Computed values

Within PBEsol on rescaled r2SCAN geometries, a substrate-free layer, 3.09 nm thick, parallel to the (10-10) plane of osmium (P63/mmc) (26 atomic layers, Os termination top and bottom, bulk-truncated d12 = 0.79 Å) (remark: functionals differ widely on its moments) is found to have a largest local magnetic moment on any atom of 0.00 Bohr magnetons.
Within RPBE on rescaled r2SCAN geometries, a free-standing 0.45 nm diameter [100] nanowire of TiAl (P4/mmm) (indices of the four-atom cell, 4 atoms per repeat, as Al2Ti2) is found to have a largest local magnetic moment on any atom of 0.83 Bohr magnetons, a lowest site magnetic moment (largest moment taken as positive) of -0.04 Bohr magnetons and a net total of the atom-resolved magnetic moments (4-atom cell) of 1.58 Bohr magnetons.
Within r²SCAN, a substrate-free layer, 1.76 nm thick, parallel to the (001) plane of tantalum arsenide (I41md) (asymmetric slab of 12 atomic layers, Ta-terminated top surface) (remark: magnetic here, unlike the bulk, perhaps spuriously) is found to have a largest local magnetic moment on any atom of 0.82 Bohr magnetons, a lowest site magnetic moment (largest moment taken as positive) of -0.03 Bohr magnetons and a net total of the atom-resolved magnetic moments (12-atom cell) of 0.87 Bohr magnetons.
A freestanding [110]-oriented nanowire, 0.48 nm in diameter, of tungsten disilicide (I4/mmm) (W2Si4 per period, 6 atoms in total) was studied in r²SCAN (remark: partly reconstructed from the ideal cut; magnetic here, unlike the bulk, perhaps spuriously; another spin state competes), where its largest local magnetic moment on any atom equals 0.07 Bohr magnetons, its lowest site magnetic moment (largest moment taken as positive) equals -0.02 Bohr magnetons and its net total of the atom-resolved magnetic moments (6-atom cell) equals 0.06 Bohr magnetons.
Within r²SCAN, cleavage fracture on (111) planes in titanium carbide (Fm-3m) (cleavage between adjacent C and Ti planes spaced 1.25 Å apart) (remark: r2SCAN probably overstates the clean faces' magnetism) is found to have a largest magnetic moment on any atom after rigid separation by 1.05 Å of 0.29 Bohr magnetons, a largest magnetic moment on any atom after rigid separation by 1.4 Å of 0.51 Bohr magnetons, a largest magnetic moment on any atom after rigid separation by 1.9 Å of 0.71 Bohr magnetons, a largest magnetic moment on any atom after rigid separation by 2.6 Å of 0.86 Bohr magnetons, a largest magnetic moment on any atom after rigid separation by 3.6 Å of 0.87 Bohr magnetons and a largest local moment μ_max in the unrelaxed, widely separated halves of 0.85 Bohr magnetons.
A free-standing 0.65 nm thick (110) film of ZrN (Fm-3m) (4 atomic layers) was studied in RPBE on rescaled r2SCAN geometries (remark: functionals differ widely on its moments), where its largest local magnetic moment on any atom equals 0.26 Bohr magnetons, its lowest site magnetic moment (largest moment taken as positive) equals -0.02 Bohr magnetons and its net total of the atom-resolved magnetic moments (8-atom cell) equals 0.50 Bohr magnetons.
A substrate-free layer, 1.24 nm thick, parallel to the (111) plane of copper (Fm-3m) (6 layers of atoms, upper face decorated with ordered oxygen adatoms at an areal density of 9 nm⁻²) was studied in RPBE on rescaled r2SCAN geometries (remark: functionals differ widely on its moments), where its largest local magnetic moment on any atom equals 0.00 Bohr magnetons.
A freestanding [111]-oriented nanowire, 0.56 nm in diameter, of rhodium (Fm-3m) (12-atom repeat unit) was studied in r²SCAN (remark: a lower magnetic state may have been missed; magnetic here, unlike the bulk, perhaps spuriously; another spin state competes), where its largest local magnetic moment on any atom equals 1.53 Bohr magnetons, its lowest site magnetic moment (largest moment taken as positive) equals 1.44 Bohr magnetons and its net total of the atom-resolved magnetic moments (12-atom cell) equals 18.09 Bohr magnetons.
Within PBEsol on rescaled r2SCAN geometries, a free-standing 0.58 nm diameter [100] nanowire of RuAl (Pm-3m) (6 atoms per repeat, as Al3Ru3) is found to have a largest local magnetic moment on any atom of 0.36 Bohr magnetons, a lowest site magnetic moment (largest moment taken as positive) of -0.01 Bohr magnetons and a net total of the atom-resolved magnetic moments (6-atom cell) of 0.97 Bohr magnetons.
Within PBEsol on rescaled r2SCAN geometries, a freestanding [2-1-10]-oriented nanowire, 0.61 nm in diameter, of tantalum nitride (P-6m2) (Ta4N4 per period, 8 atoms in total) is found to have a largest local magnetic moment on any atom of 0.27 Bohr magnetons, a lowest site magnetic moment (largest moment taken as positive) of -0.27 Bohr magnetons and a net total of the atom-resolved magnetic moments (8-atom cell) of 0.00 Bohr magnetons.
Within PBEsol on rescaled r2SCAN geometries, a freestanding [0001]-oriented nanowire, 1.06 nm in diameter, of tungsten carbide (P-6m2) (W12C12 per period, 24 atoms in total) (remark: functionals differ widely on its moments) is found to have a largest local magnetic moment on any atom of 0.00 Bohr magnetons.
A substrate-free layer, 1.15 nm thick, parallel to the (111) plane of niobium (Im-3m) (12-layer slab) was studied in r²SCAN (remark: magnetic here, unlike the bulk, perhaps spuriously; functionals differ widely on its moments), where its largest local magnetic moment on any atom equals 0.53 Bohr magnetons, its lowest site magnetic moment (largest moment taken as positive) equals -0.53 Bohr magnetons and its net total of the atom-resolved magnetic moments (12-atom cell) equals 0.00 Bohr magnetons.
Within r²SCAN, cleavage on the (111) plane of CoAl (Pm-3m) (cut between atomic planes 0.81 Å apart, with Al outermost on one side and Co on the other) (remark: r2SCAN probably overstates the clean faces' magnetism) is found to have a largest magnetic moment on any atom after rigid separation by 2.6 Å of 1.63 Bohr magnetons, a largest magnetic moment on any atom after rigid separation by 3.6 Å of 1.65 Bohr magnetons and a largest local moment μ_max in the unrelaxed, widely separated halves of 1.64 Bohr magnetons.
Within r²SCAN, a freestanding [100]-oriented nanowire, 0.93 nm in diameter, of ruthenium monosilicide (Pm-3m) (Ru8Si8 per period, 16 atoms in total) (remark: magnetic here, unlike the bulk, perhaps spuriously; functionals differ widely on its moments; its moments gain little, and may vanish with more k-points) is found to have a largest local magnetic moment on any atom of 0.13 Bohr magnetons, a lowest site magnetic moment (largest moment taken as positive) of 0.00 Bohr magnetons and a net total of the atom-resolved magnetic moments (16-atom cell) of 0.66 Bohr magnetons.
(0001) cleavage through a layer of substitutional Si on Co sites in cobalt (P63/mmc) (4.78 Si atoms/nm² (1 per 4 primitive surface cells), charge-neutral supercell, cleaved between atomic layers 1.98 Å apart) was studied in GGA-PBEsol, where its largest magnetic moment on any atom after rigid separation by 0.25 Å equals 1.71 Bohr magnetons, its largest magnetic moment on any atom after rigid separation by 0.45 Å equals 1.74 Bohr magnetons, its largest magnetic moment on any atom after rigid separation by 0.51 Å equals 1.74 Bohr magnetons, its largest magnetic moment on any atom after rigid separation by 0.65 Å equals 1.75 Bohr magnetons, its largest magnetic moment on any atom after rigid separation by 0.9 Å equals 1.76 Bohr magnetons and its largest magnetic moment on any atom after rigid separation by 1.4 Å equals 1.76 Bohr magnetons.
A substrate-free layer, 0.48 nm thick, parallel to the (111) plane of tantalum (Im-3m) (5-layer slab) was studied in RPBE on rescaled r2SCAN geometries (remark: functionals differ widely on its moments), where its largest local magnetic moment on any atom equals 0.00 Bohr magnetons.
Within r²SCAN, (0001) cleavage through a layer of substitutional Si on Ru sites in ruthenium (P63/mmc) (3.95 Si atoms/nm² (1 per 4 primitive surface cells), charge-neutral supercell, cleaved between atomic layers 2.13 Å apart) is found to have a largest magnetic moment on any atom after rigid separation by 0.65 Å of 0.32 Bohr magnetons, a largest magnetic moment on any atom after rigid separation by 0.9 Å of 0.44 Bohr magnetons, a largest magnetic moment on any atom after rigid separation by 1.4 Å of 0.57 Bohr magnetons, a largest magnetic moment on any atom after rigid separation by 2.2 Å of 0.60 Bohr magnetons and a largest local moment μ_max in the unrelaxed, widely separated halves of 0.58 Bohr magnetons.
A free-standing 0.75 nm diameter [010] nanowire of RhSi (Pnma) (10 atoms per repeat, as Rh5Si5) was studied in r²SCAN (remark: magnetic here, unlike the bulk, perhaps spuriously; functionals differ widely on its moments; its moments gain little, and may vanish with more k-points), where its largest local magnetic moment on any atom equals 0.20 Bohr magnetons, its lowest site magnetic moment (largest moment taken as positive) equals -0.02 Bohr magnetons and its net total of the atom-resolved magnetic moments (10-atom cell) equals 0.34 Bohr magnetons.
(111) cleavage through a layer of substitutional Mg on Si sites in silicon (Fd-3m) (1.95 Mg atoms/nm² (1 per 4 primitive surface cells), charge-neutral supercell, cleaved between atomic layers 2.36 Å apart) was studied in r²SCAN, where its largest magnetic moment on any atom after rigid separation by 1.4 Å equals 0.13 Bohr magnetons, its largest magnetic moment on any atom after rigid separation by 2.2 Å equals 0.24 Bohr magnetons and its largest local moment μ_max in the unrelaxed, widely separated halves equals 0.26 Bohr magnetons.
Within RPBE on rescaled r2SCAN geometries, a freestanding [001]-oriented nanowire, 0.55 nm in diameter, of titanium disilicide (Cmcm) (Ti2Si4 per period, 6 atoms in total) is found to have a largest local magnetic moment on any atom of 0.64 Bohr magnetons, a lowest site magnetic moment (largest moment taken as positive) of -0.01 Bohr magnetons and a net total of the atom-resolved magnetic moments (6-atom cell) of 1.24 Bohr magnetons.
Within r²SCAN, a free-standing 0.45 nm diameter [100] nanowire of Al (Fm-3m) (4 atoms per repeat) (remark: magnetic here, unlike the bulk, perhaps spuriously; another spin state competes) is found to have a largest local magnetic moment on any atom of 0.02 Bohr magnetons, a lowest site magnetic moment (largest moment taken as positive) of -0.02 Bohr magnetons and a net total of the atom-resolved magnetic moments (4-atom cell) of 0.00 Bohr magnetons.
A substrate-free layer, 0.43 nm thick, parallel to the (100) plane of AlMo3 (Pm-3n) (3-atomic-layer film, mixed Al–Mo termination at each surface) was studied in r²SCAN (remark: magnetic here, unlike the bulk, perhaps spuriously; functionals differ widely on its moments), where its largest local magnetic moment on any atom equals 0.22 Bohr magnetons, its lowest site magnetic moment (largest moment taken as positive) equals -0.10 Bohr magnetons and its net total of the atom-resolved magnetic moments (7-atom cell) equals 0.78 Bohr magnetons.
A freestanding [111]-oriented nanowire, 1.33 nm in diameter, of AlIr (Pm-3m) (Al27Ir27 per period, 54 atoms in total) was studied in RPBE on rescaled r2SCAN geometries (remark: functionals differ widely on its moments; its moments gain little, and may vanish with more k-points), where its largest local magnetic moment on any atom equals 0.00 Bohr magnetons.
Within PBEsol on rescaled r2SCAN geometries, a freestanding [001]-oriented nanowire, 0.47 nm in diameter, of nickel monosilicide (Pnma) (Ni4Si4 per period, 8 atoms in total) is found to have a largest local magnetic moment on any atom of 0.45 Bohr magnetons, a lowest site magnetic moment (largest moment taken as positive) of 0.00 Bohr magnetons and a net total of the atom-resolved magnetic moments (8-atom cell) of 1.73 Bohr magnetons.
Within PBEsol on rescaled r2SCAN geometries, a substrate-free layer, 0.57 nm thick, parallel to the (001) plane of tantalum phosphide (I41md) (asymmetric slab of 4 atomic layers, Ta-terminated top surface) (remark: functionals differ widely on its moments) is found to have a largest local magnetic moment on any atom of 0.27 Bohr magnetons, a lowest site magnetic moment (largest moment taken as positive) of 0.00 Bohr magnetons and a net total of the atom-resolved magnetic moments (4-atom cell) of 0.31 Bohr magnetons.
A free-standing 0.49 nm diameter [110] nanowire of TiN (Fm-3m) (6 atoms per repeat, as Ti3N3) was studied in RPBE on rescaled r2SCAN geometries, where its largest local magnetic moment on any atom equals 0.49 Bohr magnetons, its lowest site magnetic moment (largest moment taken as positive) equals -0.03 Bohr magnetons and its net total of the atom-resolved magnetic moments (6-atom cell) equals 0.90 Bohr magnetons.
Within RPBE on rescaled r2SCAN geometries, a free-standing 0.98 nm diameter [111] nanowire of CoSi (P213) (54 atoms per repeat, as Co27Si27) (remark: partly reconstructed from the ideal cut) is found to have a largest local magnetic moment on any atom of 1.30 Bohr magnetons, a lowest site magnetic moment (largest moment taken as positive) of -0.04 Bohr magnetons and a net total of the atom-resolved magnetic moments (54-atom cell) of 11.00 Bohr magnetons.
Within r²SCAN, a freestanding [2-1-10]-oriented nanowire, 0.58 nm in diameter, of molybdenum phosphide (P-6m2) (Mo3P3 per period, 6 atoms in total) (remark: magnetic here, unlike the bulk, perhaps spuriously; functionals differ widely on its moments; its moments gain little, and may vanish with more k-points; another spin state competes) is found to have a largest local magnetic moment on any atom of 0.18 Bohr magnetons, a lowest site magnetic moment (largest moment taken as positive) of -0.03 Bohr magnetons and a net total of the atom-resolved magnetic moments (6-atom cell) of 0.19 Bohr magnetons.
Within r²SCAN, brittle cleavage on a (10-10) plane containing an interstitial nitrogen layer in aluminum nitride (P63mc) (structure: wurtzite, N sheet density: 1.62 nm⁻² (1 per 4 primitive 2D cells), cell charge: 0, atomic plane spacing at the cut: 1.79 Å, outermost atoms: Al and N on each face) is found to have a largest local moment μ_max in the unrelaxed, widely separated halves of 0.44 Bohr magnetons.
A substrate-free layer, 0.23 nm thick, parallel to the (112) plane of titanium trialuminide (I4/mmm) (D022 structure, 1 atomic layer) was studied in PBEsol on rescaled r2SCAN geometries, where its largest local magnetic moment on any atom equals 1.23 Bohr magnetons, its lowest site magnetic moment (largest moment taken as positive) equals 0.02 Bohr magnetons and its net total of the atom-resolved magnetic moments (4-atom cell) equals 1.29 Bohr magnetons.
Within r²SCAN, a freestanding [100]-oriented nanowire, 0.91 nm in diameter, of nickel monoaluminide (Pm-3m) (Al8Ni8 per period, 16 atoms in total) (remark: magnetic here, unlike the bulk, perhaps spuriously; functionals differ widely on its moments) is found to have a largest local magnetic moment on any atom of 0.47 Bohr magnetons, a lowest site magnetic moment (largest moment taken as positive) of -0.47 Bohr magnetons and a net total of the atom-resolved magnetic moments (16-atom cell) of 0.00 Bohr magnetons.
Within RPBE on rescaled r2SCAN geometries, a substrate-free layer, 0.68 nm thick, parallel to the (112) plane of niobium arsenide (I41md) (asymmetric slab of 6 atomic layers, Nb-terminated top surface) (remark: functionals differ widely on its moments) is found to have a largest local magnetic moment on any atom of 0.83 Bohr magnetons, a lowest site magnetic moment (largest moment taken as positive) of -0.02 Bohr magnetons and a net total of the atom-resolved magnetic moments (12-atom cell) of 2.90 Bohr magnetons.